Simulation summary

According to vdW-DF, a (100)-oriented surface of VNbO4 [P-42_1m, No. 113] (thickness t = 9.4 Å) has a highest spin magnetic moment among all atomic sites of 1.811 μB.
According to r²SCAN+SOC, a Cl substitutional on S (site 3 of 3) in TaMo3S6Se2 [P-6m2, No. 187] (sublattice concentration 1/18) has a density of states within about 0.4 eV of the Fermi energy of 0.333 states/eV per atom.
At the EAM (force field) level, WPd8 [I4/mmm] shows an elastic stiffness constant C44 of 60.54 GPa, a Poisson's ratio (Hill) of 0.391, a vL (polycrystal) of 4.171 km s⁻¹, a polycrystalline shear wave velocity of 1.762 km s⁻¹ and a Debye temperature (elastic) of 239.5 K.
According to HSE06 hybrid DFT, a Si substitutional on Sn (site 3 of 3) in Sn3Ge13 [Cm, No. 8] (sublattice concentration 1/6) has a calculated gap between the highest occupied and lowest unoccupied levels of 0.034 eV.
At the HISS+SOC level, the (11-20) surface of Pb2SnSeTe2 [P3m1] (8.9 Å film) shows a CBM depth below vacuum of 3.94 eV.
According to r²SCAN+rVV10, TaNiAl2 [P4/mmm, No. 123] has a formation enthalpy of -0.49 eV per atom.
At the HSE06 hybrid DFT level, a neutral vacant Ga site (next to 4 As) in In2Ga2As3Sb [Pmm2, No. 25] (simulation box of 32 atoms) shows a calculated max. energy gap near EF of 0.495 eV and a calculated gap between the highest occupied and lowest unoccupied levels of 0.000 eV.
According to r²SCAN+SOC, BaRu2Ge2 [Fddd, No. 70] (remark: doubtful: it includes the strain energy of another functional's geometry) has a formation enthalpy of -0.54 eV per atom.
According to DFT (PBEsol), the (11-20) surface of CsTbS2 [R-3m] (6.1 Å film) has an E_vac − E_VBM of 3.11 eV.
At the PBEsol+U level, an O substitutional on N (site 3 of 5) in Nb5V3C3N5 [P3m1, No. 156] (with 5% oxygen) shows a density of states within about 0.4 eV of the Fermi energy of 0.491 states/eV per atom.
At the DFT (PBEsol) level, a (100)-oriented surface of Zr2RuGe2 [P4/mbm, No. 127] (thickness t = 16.1 Å) shows a work function φ of 3.99 eV.
At the HSE06 hybrid DFT level, a (100)-oriented surface of V5Ge [Cmmm, No. 65] (thickness t = 8.2 Å) shows a density of states within about 0.2 eV of the Fermi energy of 0.533 states/eV per atom.
At the r2SCAN meta-GGA level, PdNb2S6 [C2/m, No. 12] shows a density of states within about 0.2 eV of the Fermi energy of 0.138 states/eV per atom.
According to HSE06 hybrid DFT, a thin film exposing the (110) face of ScRu2Bi (approximately 9 Å thick, with Os on the outermost Ru sites) has a density of states within about 0.2 eV of the Fermi energy of 0.412 states/eV per atom.
At the r2SCAN meta-GGA level, Tl5In3Zr2Te8 [P1, No. 1] shows an average volume per atom of 34.0 A^3/atom.
According to HSE06 hybrid DFT, a thin film exposing the (010) face of Ag2AlF5 (thickness t ≈ 14 Å (ordered-cell indices), H substitution at the outermost F sites) has an E_vac − E_VBM of 6.53 eV.
At the HSE06 hybrid DFT level, K4Pt2Te3Se [Cm, No. 8] shows a formation enthalpy of -0.98 eV per atom.
At the r2SCAN meta-GGA level, Hf3Zr3CN3 [Cm, No. 8] shows a lattice constant a of 5.635 Å, a lattice constant b of 3.253 Å and a c lattice constant of 15.85 Å.
According to DFT (PBEsol), the (110) surface of Ti2Fe [I4/mmm] (6.3 Å film) has a work function φ of 4.17 eV.
At the DFT (PBEsol) level, a (11-20)-oriented surface of Fe2Ni5 [R-3m, No. 166] (thickness t = 4.9 Å) shows a net magnetic moment μ of 1.28 μ_B/atom.
According to r2SCAN meta-GGA, a Bi substitutional on As in BaHfAs2O8 [P-3, No. 147] (sublattice concentration 1/6) (remark: doubtful) has a ΔE_sub of 3.83 eV.
According to r2SCAN meta-GGA, CsLiSnCl6 [P312, No. 149] has an average volume per atom of 32.1 A^3/atom.
According to r2SCAN meta-GGA, the neutral Cu self-interstitial in BaAg2CuF8 [I-4, No. 82] (simulation box of 24 atoms) has a highest spin magnetic moment among all atomic sites of 0.808 μB.
At the DFT (PBEsol) level, TiCo2Al2 [I4/mmm] (remark: doubtful: the average over energy may be far from the value at the Fermi level itself, and can even change the other way) shows a density of states within about 0.4 eV of the Fermi energy of 0.932 states/eV per atom and a spin polarization near the Fermi level of -28.78 %.